{"formula": "clean TiN(100)", "case": "phenol adsorbed, 1.16 nm² cell", "xc": "r2SCAN+rVV10", "shortest distance from the molecule's O to the surface's Ti [Å]": 2.41, "shortest distance from the molecule's H to the surface's N [Å]": 2.14, "net Bader charge of the adsorbed molecule [e]": -0.08}